Formula	Symmetry	Case	Method	Electron affinity χ [eV]
defect chalcopyrite HgAl2Te4	-	(001) surface plane, top layer a half layer of Al, then 2 Te, from the bulk band edges	HSE06	4.44
lithium niobium oxide Li7NbO6	R3	(0001) surface plane, top layer 3 Li, then 3 O and Li, from the bulk band edges	r²SCAN	0.21
rubidium gold oxide RbAuO	I4/mmm	(001) surface plane, top layer RbAuO, then RbAuO, from the bulk band edges	HSE06	1.89
BeSiSb2	I-42d	(001) surface, ending in half a plane of Sb over BeSi, from the bulk band edges	r²SCAN+rVV10	4.15